Q: What does HSE give for the vacancy–yttrium complex (V_O–Y_La) in A-La₂O₃ (charge +1, spin 1/2, on the O site with 6 La at a mean 2.73 Å, about Cs symmetry, nucleus: La with 6 O at 2.30 to 2.72 Å, with the most spin, mean of 2 alike) (remark: the isotropic part lacks core polarization)?
A: The principal ¹³⁹La hyperfine coupling of smallest magnitude is 106 MHz, the intermediate-magnitude principal value of the ¹³⁹La hyperfine tensor is 106 MHz and the ¹³⁹La A-tensor principal component (largest in magnitude) is 173 MHz.